First-principles data

Al2 Nb1 Pd9 (space group P4/mmm) was studied in DFT-r2SCAN, where its E_form equals -0.59 eV/atom.
Rb2KMnCl6 (space group P21/c) was studied in r²SCAN+U+rVV10, where its net magnetic moment μ equals 0.40 μB per atom.